Computed values

| Compound | Space group | System | Theory | Remark | Result |
|---|---|---|---|---|---|
| Na3LiFe4O12 | R-3 | - | r2SCAN | - | largest atomic moment 2.31 μB; magnetisation 0.00 T; lead of parallel spins over the best other order -92 meV per magnetic atom |
| La2MgPtSe5 | P21/c | - | r2SCAN+rVV10 | - | volume 24 Å³/atom |
| Sc3CrC4 | P63/mmc | - | r2SCAN | - | density 4.17 g/cm³; energy above competing phases 140 meV/atom; cohesive energy 6.16 eV/atom; states at Fermi level 0.41 per eV per atom |
| TiGeNbTe4 | Pm | - | r2SCAN+rVV10 | - | largest atomic moment 0.46 μB; magnetisation 0.00 T; size of the spin polarisation at Fermi level 0.00 %; lead of parallel spins over the best other order -12 meV per magnetic atom |
| Sr3RhO5 | P21/m | - | r2SCAN | the magnetic order is undecided | net magnetic moment 0.1 μB/atom |
| Rb2CaSc2Te5 | R3m | - | r2SCAN | - | net magnetic moment 0.0 μB/atom |
| chalcopyrite BeSiAs2 | - | (1 0 1) surface | r2SCAN+rVV10 | - | surface energy 1.2 J/m2 |
| Ru2P2Se | P21 | - | r2SCAN+rVV10 | - | density 7.48 g/cm³; states at Fermi level 0.22 per eV per atom |
| C30H10O2N10S12 | P-1 | (0 1 0) surface | r2SCAN+rVV10 | - | surface energy 0.2 J/m2 |
| layered LiTiO2 | - | - | constrained RPA (on r2SCAN's bands without spin) | - | Hund's coupling J in the frontier d bands by constrained RPA 0.45 eV; ratio of the cost of moving an electron between two ions to its orbitals' spread by hopping 1.20; ratio U/W of the frontier d bands by constrained RPA 1.76; repulsion U in the frontier d bands by constrained RPA 4.8 eV |
| CrTi2N3 | Immm | - | r2SCAN | - | shear modulus 187 GPa; Young's modulus 457 GPa |
| Zn4AsSe2I | I-42m | - | r2SCANh | - | formation energy -0.7 eV/atom |
| HfMn4 | I4/m | - | r2SCAN | - | formation energy 0.0 eV/atom |
| Cu5Si3 | C2/m | - | r2SCAN | - | net magnetic moment 0.0 μB/atom |
| Ti3C | Immm | - | r2SCAN | - | volume 15 Å³/atom |
| Co8Si | I4/mmm | (2 1 1) surface | r2SCAN | - | surface energy 2.4 J/m2 |
| IrAlH6 | P312 | - | r2SCAN | - | volume 10 Å³/atom |
| Mn3Co4Ge | I4/mmm | - | r2SCAN | - | density 8.55 g/cm³; energy above competing phases 37 meV/atom; cohesive energy 4.25 eV/atom; states at Fermi level 0.63 per eV per atom |
| ZrWTe4 | P-1 | - | r2SCAN+rVV10 | - | density 7.66 g/cm³; energy above competing phases 40 meV/atom; cohesive energy 4.61 eV/atom; states at Fermi level 0.32 per eV per atom |
| Cu3WSe5 | P-3 | - | r2SCAN+rVV10 | - | formation energy -0.3 eV/atom |
| CrGa4Ge | C2/m | - | r2SCAN | - | largest atomic moment 2.30 μB; magnetisation 0.00 T; size of the spin polarisation at Fermi level 0.00 %; lead of parallel spins over the best other order -12 meV per magnetic atom |
| Sc2SnO5 | Pbcn | - | r2SCAN+rVV10 | - | density 4.93 g/cm³; energy above competing phases 122 meV/atom; cohesive energy 6.32 eV/atom |
| InTaN | Cmc21 | - | r2SCAN | - | formation energy -0.9 eV/atom |
| NaLiCdSnS4 | Pc | - | HSE06 | - | calculated least direct gap 3.26 eV |